Task: estimate the r²SCAN+rVV10 result for a free-standing (110) film of 5 cation layers cut from polar orthorhombic (Pmn21) HfO2 (indexed on a 3.4 × 5.1 × 3.8 Å cell, at -3% biaxial strain, bare) (remark: the same calculation in HSE06 missed its lab check; the k-mesh can miss a band edge).
Answer: E_vac − E_VBM(bulk) averaged over both surfaces 7.52 eV

Q: What does one-shot HSE06 on r²SCAN+rVV10 orbitals and geometries give for an unsupported 5-cation-layer Hf0.5Zr0.5O2 (110) slab cleaved from the monoclinic P21/c phase (alternating Hf and Zr planes, bare surfaces) (remark: not checked against measurements; the k-mesh can miss a band edge)?
A: The ionization energy of the surface with the higher vacuum level is 6.46 eV, the ionization potential (IP) at the face with the lower vacuum level is 6.37 eV, the χ (face with higher E_vac) is 1.55 eV, the depth of the conduction band minimum below the lower of the two surface vacuum levels is 1.46 eV and the calculated E_gap (counting any surface states) is 4.9 eV.

Task: estimate the one-shot HSE06 on r²SCAN+rVV10 orbitals and geometries result for an unsupported 8-cation-layer ZrO2 (-101) slab cleaved from the monoclinic P21/c phase (pristine surfaces, ε_biaxial = +1.5%) (remark: this method missed its lab check; the k-mesh can miss a band edge).
Answer: E_vac − E_VBM(bulk) averaged over both surfaces 7.34 eV